| crystal | symmetry | case | method | remark | result |
|---|---|---|---|---|---|
| Cl abstraction from adsorbed SiCl3OC(CH3)(CHC(CH3)(O)), giving SiCl2OC(CH3)(CHC(CH3)(O))* + Cl*, on Si-terminated NiSi2(111) | - | - | rev-vdW-DF2 | this method missed its lab check | TS energy vs. gas-phase reactant -0.72 eV |
| a shorted capacitor of wurtzite GaN (0001) between N-ended ZrN(111) electrodes | - | 8 cation planes thick, rock-salt ZrN strained to fit the film, abrupt single-domain model | HSE06 band edges on the r2SCAN+rVV10 line-up | this method missed its lab check; carriers spilled into the film in r2SCAN+rVV10, so barriers and fields reflect a pinned band edge, not the interface; in GaN, electron barriers came out too high and hole barriers too low | electron Schottky barrier height with polarization pointing away from the interface -0.15 eV; n-type Schottky barrier with polarisation pointing towards the interface 1.02 eV; p-type Schottky barrier with polarisation pointing away from the interface 3.39 eV; hole barrier Φ_h at the interface with positive bound polarization charge 2.23 eV |
| WO3 | P2_1/c, no. 14 | C(W) | HSE06 | - | highest stable charge state 2 e; lowest value of q among the stable charge states -2 e |
| step in which adsorbed W(CO)6 and adsorbed O react to give adsorbed W(CO)5 and adsorbed CO2 on W(110) | - | - | harmonic transition-state theory on r2SCAN+rVV10//rev-vdW-DF2 | the same calculation in rev-vdW-DF2 missed its lab check on barriers; a lower minimum lies just before the saddle; DFT didn't follow the whole path | log10 of the forward rate constant in s⁻¹ at 200 °C, per site at unit coverages 12.2; log10 of the forward rate constant in s⁻¹ at 300 °C, per site at unit coverages 12.2; log10 of the forward rate constant in s⁻¹ at 400 °C, per site at unit coverages 12.1 |
| polar o-phase (Pca21) HfO2 (001) film with 4 layers of metal ions and vacuum on both sides | - | polar axis c, with 2 H2O taken up on each face per 26 Å² cell | one-shot HSE06 on r2SCAN+rVV10 orbitals and geometries | the same calculation in r2SCAN+rVV10 missed its lab check; includes the effect of the field from its faces' net charge; it may have no barrier to the lower form; rough, as the bare film leaves this phase; only metastable | binding energy per adsorbed H2O relative to the pristine film (negative for favorable binding) -1.078 eV |
| bare monoclinic ZrO2(-111) | - | ordered monolayer of the sulfonic acid C8H18O3S (R-SO3H → RSO3* + H*, R = octyl, H* on a surface anion), 2.25 molecules per nm², 1 per cell | BEEF-vdW on rev-vdW-DF2 geometries | not checked against measurements | average reaction energy per adsorbate (uncoated surface and gas as reference, negative = favourable) -3.01 eV |
| H2 adsorbed on (112)-oriented, Si-terminated tetragonal MoSi2 after prior adsorption of 16.9 F atoms/nm² | - | 1.24 nm² cell | RPBE//rev-vdW-DF2 | the same calculation in rev-vdW-DF2 missed its lab check on clean surfaces; the surface itself rearranges; may include a further rebuilding of the surface | adsorption energy (negative values indicate binding) 0.02 eV; adsorption energy penalty vs. the clean surface (positive = weaker binding) 0.00 eV |
| 2×1-reconstructed Si(100) surface with each dimer atom capped by a single hydrogen atom | - | reaction Si-H* + Si2Cl6 → Si-Cl* + SiH(SiCl3)Cl2 (ligand's swap with surface hydrogen; SiCl3 = trichlorosilyl), 1.18 nm² cell | RPBE//r2SCAN+rVV10 | not checked against measurements | E_a (from the adsorbed state) 1.51 eV; ΔE‡ relative to separated reactants 2.07 eV; backward activation energy from the adsorbed product complex 1.76 eV; overall energy barrier including desorption (largest rise from any state to a subsequent one) 2.07 eV |
| gas-phase reaction Al(C2H5)F2 → AlHF2 + C2H4 | - | - | transition-state theory on ωB97M(2)//PBE0-D3(BJ) with Lindemann falloff | the same calculation in ωB97M-V missed its lab check on main-group rates | common logarithm of the gas-phase rate coefficient in s⁻¹ at 300 °C, N2 pressure 100 Pa -3.5 |
| cubic TiC | - | Ta(Ti) | r2SCAN | not checked against measurements | triply degenerate eigenvalue of the elastic dipole tensor (> 0 for dilatation of the crystal) 3.6 eV |
| a free monolayer of MoS2 | - | - | r2SCAN+rVV10 | a thin slab's edges, which may be those of its other face | E_V relative to E_vac -6.16 eV; E_C relative to E_vac -4.40 eV |
| amorphous InGaZnO_x (In/Ga/Zn molar ratio 4/1/1) | - | Zn atom (bonded to 4 O at 1.92 to 2.04 Å), defect-free, quenched sample 4 | r2SCAN with semicore states | such values missed their lab check; a learned potential made the glass | ⁶⁷Zn C_Q 24.2 MHz |
| gas-phase reaction AlMe2(NSi2H6) → AlMe2 + NSi2H6 | - | NSi2H6: disilylamido | a collision-limit estimate on ωB97M-V//PBE0-D3(BJ) | not checked against measurements | upper-bound log10 k(p→∞) at 200 °C, with k in s⁻¹ -34.7; upper-bound log10 k(p→∞) at 300 °C, with k in s⁻¹ -25.2; upper-bound log10 k(p→∞) at 400 °C, with k in s⁻¹ -18.6 |
| amorphous SiO2 with 4.1 OH per nm² | - | bis(ethylbenzene)molybdenum adsorbed on a full inhibitor layer of acetic acid (bound by AcOH + OH* → C2H3O2* + H2O; 3.4 per nm²), 1.45 nm² cell | HSE06-D3(BJ)//r2SCAN+rVV10 | not checked against measurements; one patch of a glass that a learned potential made; the slab has a lower form | E_ads of the molecule (negative = bound) -0.74 eV |
| wurtzite GaN alloyed with B at 4.17% of the cation sites | - | (0001) film at -1% biaxial strain, one quasi-random Ga46B2N48 cell | r2SCAN+rVV10 | - | mean net Bader charge of Ga 1.67 e; mean net Bader charge of B 2.22 e; mean net Bader charge of N -1.69 e |
| amorphous InGaZnO_x (In/Ga/Zn molar ratio 10/1/1) | - | O atom (bonded to 3 In; 3.04 Å from the defect) at an O vacancy (charge 0; the missing O was bonded to 4 In; nearest metals In at 2.0 Å, In at 2.0 Å, In at 2.5 Å, In at 3.0 Å and Zn at 3.4 Å) | r2SCAN | not checked against measurements; a learned potential made the glass; it may ionize in a larger cell; with the core hole its sign may differ | initial-state oxygen 1s core-electron binding energy minus its mean value in the film without defects -0.42 eV; initial-state contribution to the O 1s binding energy shift, referenced to the same atom with no defect present 0.20 eV |
| gas-phase dissociative ionization e⁻ + NiCl2(SMe2) → NiCl(SMe2)⁺ + Cl + 2 e⁻ | - | - | r2SCAN-D4//ωB97X-D3(BJ) | not checked against measurements; an electronic state is unsure | thermochemical threshold E_th(0 K) 10.98 eV |
| gaseous Hf(NH2)2 | - | name: diamidohafnium | ωB97X-D3(BJ) | - | net Hirshfeld charge on the Hf atom 0.36 e; charge on each amido ligand (Hirshfeld) -0.18 e |
| Me-amd/CoSi(100) (Co/Si-terminated) | - | 1.17 nm² cell, Me-amd: N,N'-dimethylacetamidinate | rev-vdW-DF2 | a forced packing, past saturation | work function Φ at 4.3 nm⁻² 2.31 eV; mean net charge per adsorbate from Bader analysis, coverage 4.3 per nm² -0.74 e |
| interstitial H in amorphous In-Zn oxide (In:Zn = 1:3) | - | mean over O sites bonded to 3 Zn | r2SCAN | a learned potential made the glass; not checked against measurements | ΔE vs the average O site for the +1 charge state -0.36 eV |
| decomposition of surface-bound CH3N(CH3)CHCHN(CH3)CH3 to surface-bound CH3N(CH3)CHCN(CH3)CH3 and hydrogen adatom on Co(0001) | - | - | rev-vdW-DF2 | this method missed its lab check | barrier height from the adsorbed reactant to the transition state 0.38 eV; TS energy vs. gas-phase reactant -1.55 eV |
| Ir | Fm-3m | free-standing 0.77 nm thick (100) film, 4 atomic layers, with 6.7 H atoms/nm² adsorbed in an ordered layer on the top face, 300 K, current along [011] | RPBE on rescaled r2SCAN geometries | not checked against measurements | conductance per unit width in the ballistic limit 16.8 G₀/nm; area-normalized ballistic conductance 1.67 ×10¹⁵ S/m²; (G_bal/A)/(G_bal/A)_bulk 0.837; conductivity ratio σ/σ_bulk assuming equal, constant relaxation times 0.522; ballistic conductance ratio G/G_clean (same crystallographic direction) 0.763 |
| β-Si3N4(0001) with 6.0 NH2 and 6.0 NH per nm² | - | band of the antisymmetric N-H stretch of NH2 bonded to Si (2 modes per cell) at the reacting site after the step N-H* + Hf(NMe2)4 → N-Hf(NMe2)3* + HNMe2, 1.5 nm² cell | r2SCAN+rVV10 | such values missed their lab check in r2SCAN+rVV10; the product may have lower forms | ν̃_harm of the band's lowest-wavenumber component 3571 1/cm; harmonic frequency ω of the band's highest-frequency mode 3598 1/cm |
| decomposition of surface-bound CH3NH to surface-bound CH3N and hydrogen adatom on Ru(10-11) | - | - | optB88-vdW//rev-vdW-DF2 | not checked against measurements | reaction energy for separately adsorbed reactants and products -0.72 eV |